Calculated properties

With r2SCAN, we obtain for Ca2Ge5Ni3 (space group #72) a width of hyperbolic range of 0.00 eV and a mean interband ε2 from 800 to 2500 nm of 39.
Calculations on MgPt2Si (space group Cmcm) with r2SCAN yield a theoretical band gap of 0.00 eV.
Calculations on GaP2Rb3 (space group #72) with HSE06 yield a theoretical band gap of 1.29 eV.
Calculations on Mn2Se3 (space group #12) with r2SCAN yield a nearest neighbours (Mn–Se) of 2.51 Å.